Simulation summary

formula & space group & theory & result \\
\hline
rhombohedral indium gallium germanide InGa2Ge & #166 & r²SCAN & unscreened Drude plasma frequency ħω_p 8.79 eV; lowest principal unscreened plasma frequency 8.44 eV; energy of the lowest-lying plasmon 13.40 eV; LSPR quality factor −ε′/ε″ (λ = 633 nm) 0.94; solar absorptivity of the opaque material 17 %; daylight transmission at 10 nm thickness 10 % \\
triclinic C14H18N12NiO8 & #2 & r²SCAN+rVV10 shifted to the HSE06 gap & refractive index at 589 nm for light polarized at 28° to a 1.52; refractive index at 589 nm at 24° to the c axis 1.75; refractive index at 589 nm for light polarized at 30° to b 1.92 \\
PdPaS3 & P21/c & r²SCAN & average net Bader charge per Pd atom 0.25 e; average net Bader charge per Pa atom 2.28 e; average net Bader charge per S atom -0.84 e \\
orthorhombic C4 N1 Ti5 & #71 & r²SCAN & Ti 3d electron count per atom (filled states) 2.6; barycentre of the filled part of the Ti 3d band referenced to the Fermi energy -3.56 eV; C 2p electron count per atom (filled states) 3.4; barycentre of the filled part of the C 2p band referenced to the Fermi energy -3.42 eV; N 2p electron count per atom (filled states) 4.2; barycentre of the filled part of the N 2p band referenced to the Fermi energy -4.79 eV \\
triclinic F11 Ni6 O1 & #1 & r²SCAN+U & formation energy from the elements -2.15 eV/atom \\
monoclinic Cr2 Fe1 N1 O10 & #12 & r²SCAN+U+rVV10 & V_zz at the N nucleus -0.22 ×10²¹ V/m²; N-site field-gradient asymmetry parameter 0.82; N NQCC (absolute value) 0.109 MHz; highest N NQR frequency 0.104 MHz \\
C30H22Cl2CuN2O12 & P-1 & r²SCAN+rVV10 & C 2p electron count per atom (filled states) 2.7; occupied C 2p band center relative to the valence band maximum -4.99 eV; O 2p electron count per atom (filled states) 4.6; occupied O 2p band center relative to the valence band maximum -4.07 eV; Cl 3p electron count per atom (filled states) 1.4; occupied Cl 3p band center relative to the valence band maximum -8.16 eV \\
orthorhombic CaIrIn2 intermetallic & #62 & r²SCAN & average net Bader charge per Ca atom 1.39 e; average net Bader charge per Ir atom -1.62 e; average net Bader charge per In atom 0.12 e \\